formula & space group & case & functional & result \\
\hline
rhombohedral Sn$_{3}$SiO$_{8}$ & R-3 & -0.5% biaxial strain in the (0001) plane & PBEsol & calculated energy gap 1.3 eV \\
monoclinic Ge$_{3}$SiO$_{8}$ & P2/m & - & PBE+D3(BJ) & direction-averaged hole mass m$_{h}$ (harmonic mean) 1.292 m₀ \\
monoclinic MoNb$_{7}$N$_{8}$ (molybdenum niobium nitride) & P2/m & - & LDA & V/N 10 Å³ per atom \\
trigonal Sn$_{2}$TiS$_{3}$Se$_{3}$ & P3m1 & +0.8% biaxial strain in the (0001) plane & PBE+D3(BJ) & strain perpendicular to the (0001) plane -0.621 % \\